Computed values

## O-deficient site (V_O) with added H close to the a-SiO2/a-InGaZnO4 interface, a-InGaZnO4 side of interface 1, d = 2.2 Å
HISS results
remark: one site in one model; shallow levels aren't counted; the passivant doesn't stay bonded at the defect; includes a wider rearrangement of the stack; its depth differs with its charge
preferred charge state for a Fermi level at the valence band top of amorphous InGaZnO4: 3 e
defect charge state with the Fermi level at the conduction band edge of amorphous InGaZnO4: 1 e

## O-deficient site (V_O) with added N close to the a-Al2O3/a-InGaZnO4 interface, a-InGaZnO4 side of interface 1, d = 0.2 Å
HSE results
remark: one site in one model; shallow levels aren't counted; includes a wider rearrangement of the stack
preferred charge state for a Fermi level at the valence band top of amorphous InGaZnO4: 4 e
defect charge state with the Fermi level at the conduction band edge of amorphous InGaZnO4: -1 e